First-principles data

| crystal | symmetry | method | formation energy [eV per atom] |
|---|---|---|---|
| ZrTaC | P3m1 | DFT-PBE | -0.57 |